Simulation summary

LDA run on Co₂PtMn (Pmmm, orthorhombic) (remark: not the ground state; doubtful) finished: B_0 = 266 GPa
rVV10 run on Ar (R-3m) finished: B_0 = 5 GPa [observed: Ar (fcc, Fm-3m): bulk modulus = 2.7 GPa]
PBEsol run on Na₂YScTe₄ (P2/m, monoclinic) finished: B_0 = 34 GPa
PBEsol run on ScHfZr₂N₄ (P2/m, monoclinic) finished: B_0 = 259 GPa
r2SCAN run on ZrPtGe (Pnma, orthorhombic) finished: B_0 = 182 GPa
PET-OMAD-S (machine-learned potential) run on Cs₂GeCl₅Br (I4mm, tetragonal) finished: B_0 = 12 GPa
PET-OMat-S (machine-learned potential) run on CeMn₃B₂ (P6/mmm, hexagonal) finished: B_0 = 151 GPa
MACE-MPA-0+D3(BJ) (machine-learned potential) run on GaBr₂I (C2/m, monoclinic) finished: B_0 = 17 GPa
r2SCAN run on Cd₂PtO₄ (Cmmm, orthorhombic), keeping the Ca₂PtO₄ lattice finished: B_0 = 109 GPa
PET-OMat-S (machine-learned potential) run on Cr2Ir (C2/m) finished: B_0 = 260 GPa
PET-MAD-S 1.6 (machine-learned potential) run on Cu₂GeSSe₂ (Cmc2₁, orthorhombic) finished: B_0 = 66 GPa
PET-MAD-S 1.6 (machine-learned potential) run on BaSrIn2Al2Te8 (P422) finished: B_0 = 24 GPa